Calculated properties

Within DFT-PBEsol, Ba on C's site in C (space group Fd-3m) (charge -2) (remark: from a small supercell, whose images affect the defect strongly) is found to have a Ba–C interatomic distance (4 closest C neighbours) of 2.09 Å and a force constant k of the Ba–C stretch (4 nearest C atoms) of 20.3 eV/Å².